First-principles data

| Formula | Symmetry | Method | Shear modulus [GPa] | Young's modulus [GPa] |
|---|---|---|---|---|
| BeSe | P63/mmc | r2SCAN+rVV10 | 24 | 67 |
| trigonal Y<sub>3</sub>As<sub>2</sub>Te | No. 164 | r2SCAN+rVV10 | 51 | 126 |
| trigonal AlGeO<sub>3</sub> | No. 162 | r2SCAN | 77 | 197 |
| tetragonal Hf<sub>2</sub>AuSb<sub>3</sub> | No. 115 | r2SCAN | 43 | 115 |
| Nb5W3 | P4/mmm | r2SCAN | 52 | 144 |
| orthorhombic Fe<sub>5</sub>Ga<sub>3</sub>Ge<sub>2</sub> | No. 63 | r2SCAN | 68 | 173 |
| AgCdGaTe3 | Cc | r2SCAN | 16 | 43 |
| orthorhombic BiSbS<sub>3</sub> | No. 62 | r2SCAN+rVV10 | 19 | 49 |
| benitoite-type BaZrSi<sub>3</sub>O<sub>9</sub> | - | r2SCAN | 51 | 133 |
| ZnSe2 | P-421m | r2SCAN | 15 | 35 |
| monoclinic Tl<sub>2</sub>Ag<sub>2</sub>GeTe<sub>4</sub> | No. 13 | r2SCAN+rVV10 | 7 | 20 |
| orthorhombic ScNbP | No. 62 | r2SCAN | 96 | 237 |